formula  symmetry  method  remark  result
Ho2UN4  Pbam  HSE06  4f levels left out  calculated least direct gap 2.77 eV; calculated band gap with spin-orbit coupling 2.10 eV; calculated least direct gap with spin-orbit coupling 2.36 eV
ErIrSn  P-62m  r2SCAN  -  reflectance (450 nm) 48 %; reflectance (550 nm) 43 %; reflectance (633 nm) 40 %; reflectance (650 nm) 40 %